Computed values

compound; space group; system; method; remark; result
Ti3AlC; R-3m; Ni substituting for Al, 1 in 7; r2SCAN meta-GGA; -; substitution energy 0.88 eV
Ba2SrCaSe4; P2/m; -; r2SCAN meta-GGA; doubtful; effective mass of electrons 0.41 m_0
RbNiInCl6; P312; (11-20) surface, 12.7 Å film; SOGGA; -; VBM depth below vacuum 6.30 eV
CsCaN3O6; R3; -; r2SCANh; -; "calculated largest energy gap near the Fermi level 4.171 eV; calculated E_gap (HOMO-LUMO) 4.171 eV"
TaIrRh; P6_3/mmc; (10-10) surface plane, 15.2 Å slab; rMS-RPBEl; doubtful: it includes the strain energy of another functional's geometry; E_surf 2.48 J/m2
Ti3TaSn2; P-3m1; neutral V(Ta), 54-atom supercell, referenced to the pure elements; SevenNet-0 (machine-learned potential); -; defect formation enthalpy ΔHf 0.73 eV
Au2Cu3; -; film, in (001) orientation,, about 15 Å thick, with palladium in place of the outermost gold; DFT (PBEsol); -; work function φ 4.73 eV
CaIr2Sn2; P4/nmm; neutral Ir vacancy (4-fold site), 30-atom cell; r2SCAN meta-GGA; -; N(E) within ~0.4 eV of EF 0.478 states/eV per atom